When an In atom (bonded to 6 O; 3.75 Å from the defect) at interstitial H (charge -1; as H on metal; nearest metals In at 1.8 Å, In at 2.3 Å, Ga at 3.2 Å, Zn at 3.5 Å and Ga at 3.5 Å) in amorphous InGaZnO₄ with a low mass density of 5.53 g cm⁻³ is calculated with r²SCAN (remark: not checked against measurements; a learned potential made the glass; usually not the lowest form at this charge; without the cell's charged background, about 0.2 eV higher per unit of positive charge; with the core hole its sign may differ), the In 1s binding energy shift without final-state effects, relative to the In average in the defect-free film is -0.29 eV and the In 1s binding energy shift in the initial-state approximation, relative to the same atom without the defect is -0.20 eV.

We ran r²SCAN on an In atom (bonded to 4 O; to 5 O without the defect; 3.38 Å from the defect) at an O vacancy (charge +2; the missing O was bonded to 4 In; nearest metals In at 2.2 Å, In at 2.2 Å, In at 2.7 Å, In at 3.4 Å and In at 3.7 Å) in amorphous In-Ga-Zn-O (In:Ga:Zn = 4:1:1) (remark: not checked against measurements; a learned potential made the glass; includes a lasting rearrangement of the glass; without the cell's charged background, about 0.2 eV higher per unit of positive charge; with the core hole its sign may differ) and found that its In 1s binding energy shift without final-state effects, relative to the In average in the defect-free film is 0.62 eV and its In 1s binding energy shift in the initial-state approximation, relative to the same atom without the defect is 0.27 eV.